DFT-r2SCAN gives a (100)-oriented surface of Ag2CuSe4Sn [#82] (11.7 Å thick layer) an electron affinity of 5.21 eV.